Calculated properties

1. Tc3Se4I (P21/c), O on I's site: r2SCAN+rVV10 with HSE06 band edges transition level above valence band (0/-1) 0.64 eV, transition level below conduction band (0/-1) 0.81 eV